Simulation summary

compound  symmetry  method  DOS within ~0.2 eV of E$_F$ [states/eV per atom]  electron spin polarization in an energy window around E$_F$ [%]  largest on-site spin moment [μB]  element-resolved orbital moment for the most magnetic element [μB]
Ni$_4$CoW$_3$  P4/mmm  DFT-PBEsol  1.080  -40.15  1.754  0.103